Formula, Space group, Functional, Remark, Elastic Debye temperature [K]
TaTiW6, Cmmm, GGA-PBEsol, -, 331.8
CeAg₂Ga, "Fm3̄m, cubic", r²SCAN, -, 111.9
LaPdTe, "P6̄m2, hexagonal", rev-vdW-DF2, -, 238.2
SnSi₅C₆, "P4̄m2, tetragonal", GGA-PBEsol, -, 914.5
Lu₂AgC, "R3̄m, rhombohedral", GGA-PBEsol, -, 249.9
Ga₄PAs₂Sb, "Amm2, orthorhombic", GFN1-xTB (tight binding), -, 279.6
V₂Ru, "I4/mmm, tetragonal", GGA-PBEsol, -, 517.6
Ti₂WRu, "Fm3̄m, cubic", GGA-PBEsol, -, 346.0
La2AsTe, P4/mmm, GGA-PBEsol, -, 248.4
Sr₃Cu₂Mg₂P₄, "P3̄m1, trigonal", HSE, -, 408.0
CaSn₂Te₃, "P3̄m1, trigonal", GGA-PBEsol, -, 222.7
TlPbI₃, "R3̄, rhombohedral", HISS, -, 68.76
InAlSe₂, "I4/mcm, tetragonal", DFT-LDA, -, 260.0
Al₄N₃P, "Cm, monoclinic", PET-MAD-S 1.6+D3(BJ) (machine-learned potential), -, 804.1
Al₃PAsSb, "C222₁, orthorhombic", PET-OMat-S+D3(BJ) (machine-learned potential), -, 371.1
La₂YAlO₆, "R3̄, rhombohedral", GGA-PBEsol, -, 403.2
LaBr₂I, "Cmcm, orthorhombic", HSE, doubtful: it relaxed to a cell whose proportions differ from the given one's by over 8%, 104.9
BaMgS₂, "Pmmn, orthorhombic", GGA-PBEsol, -, 303.6
CdZn4STe4, Imm2, GGA-PBEsol, -, 224.4
MnCr2S4, P-1, PET-OMat-S (machine-learned potential), doubtful, 383.6
AlVW, "P3m1, trigonal", GGA-PBEsol, -, 410.1
MgZn₂Sc₂O₆, "R3m, rhombohedral", GGA-PBEsol, -, 513.7
Zr2P2O, C2/m, GGA-PBEsol, -, 428.6
NaCdPS₄, "I4̄, tetragonal", GGA-PBEsol, -, 129.0